Crystal & Space group & System & Functional & Remark & Result \\
\hline
Mo1 S2 Te2 W1 & #10 & - & r²SCAN+D3(BJ)-ATM & - & volume 21.8 Å^3/atom \\
Co1 Pd5 & #155 & $\mathrm{Fe_{Co}}$ center, sublattice concentration 1/4 & HSE06 & doubtful: it includes the strain energy of another functional's geometry & substitution energy -0.40 eV \\
In4 S3 Se2 Te1 & #8 & - & rVV10 & - & density of states N(E) averaged over approximately E$_{F}$ ± 0.4 eV 0.097 states/eV per atom \\
Ca2CoSn8 & P4/mmm & neutral Sn vacancy (site 2 of 3), 33-atom cell & HISS & - & density of states N(E) averaged over approximately E$_{F}$ ± 0.4 eV 0.357 states/eV per atom \\